Crystal & Symmetry & Functional & Result \\
\hline
Au1 Ge1 Sm1 & P6$_3$mc & r²SCAN & average Bader volume of Sm 18.5 Å3; average Bader volume of Au 25.7 Å3; average Bader volume of Ge 21.4 Å3 \\
Y8ZnAs3Te4 & R-3m & r²SCAN+rVV10 & average Bader volume of Y 16.6 Å3; average Bader volume of Zn 33.2 Å3; average Bader volume of As 34.3 Å3; average Bader volume of Te 40.0 Å3 \\